DFT results

crystal  case  functional  remark  reactive adsorption energy relative to the gas-phase molecule (negative = exothermic) [eV]
ClF3 adsorbed on dried amorphous SiO2, with strained, exposed Si and 1.4 free OH per nm²  coverage 0.69 per nm², reacted: split into OFCl (with O from the surface, unbound) and 2 × F (on Si), 2 Cl-F bonds opened  RPBE-D3//r2SCAN+rVV10  the same calculation in r2SCAN+rVV10 missed its lab check; one small patch, and a learned potential made the glass; the surface is metastable, as it has a lower form; other products may be lower  -4.35
Si₂H₆ on mono-F-terminated Si(100)-(2×1), both dimer atoms carrying one F each  coverage 0.85 per nm², reacted: split into SiH4 (unbound) and SiH2F (with F from the surface, on Si), 1 Si-Si and 1 Si-H bonds opened and 1 Si-H bond formed  ωB97M-V//r2SCAN+rVV10  not checked against measurements; other products may be lower  -0.88
(2,4-dimethylpentadienyl)(ethylcyclopentadienyl)ruthenium adsorbed on bare θ-TaN(0001), ending in Ta  coverage 1.12 per nm², reacted: split into RuC10H15 (on Ta) and C4H5 (on Ta), 4 Ru-C, 1 C-H and 1 C-C bonds opened and 1 Ru-H bond formed  vdW-DF2  the same calculation in r2SCAN+rVV10 missed its lab check; the surface is metastable, as it has a lower form; other products may be lower  -4.71
ZrCp(NMe2)3 adsorbed on bare AlN(10-10)  coverage 0.59 per nm², reacted: split into ZrC9H17N2 (on Al and N) and C2H6N (on Al), 1 Zr-N bond opened  rev-vdW-DF2//r2SCAN+rVV10  not checked against measurements; other products may be lower  -4.73
SiH3(NEt2) adsorbed on hydroxylated anatase TiO2(001), with 4.7 terminal OH per nm²  coverage 0.78 per nm², reacted: SiC4H14N (with H from the surface, unbound)  r2SCAN+rVV10  not checked against measurements; the real surface's reconstruction is left out; other products may be lower  -1.04
acetylacetone (enol) adsorbed on hydroxylated β-Ga2O3(010), with 5.8 terminal OH and 5.8 bridging OH per nm²  coverage 0.73 per nm², reacted: split into C5H7O2 (on Ga) and H (on O), 1 O-H bond opened  HSE06-D3//r2SCAN+rVV10  not checked against measurements; other products may be lower  -1.16
AlMe2Cl adsorbed on GaAs(110), with one OH on each top Ga and one H on each top As  coverage 0.74 per nm², reacted: AlC2H8OCl (with H2O from the surface, on Ga)  ωB97M-V//r2SCAN+rVV10  not checked against measurements; counts from the monomer, though the vapour can be largely dimers; the surface is metastable, as it has a lower form; other products may be lower  -2.03
SiCl₄/fluorinated rutile-SnO₂(110) (F_t 4.7 nm⁻², F_br 4.7 nm⁻²)  coverage 0.78 per nm², reacted: split into SiFCl3 (with F from the surface, unbound) and Cl (on Sn), 1 Si-Cl bond opened  r2SCAN+rVV10  not checked against measurements; depends on the slab's thickness; other products may be lower  -1.22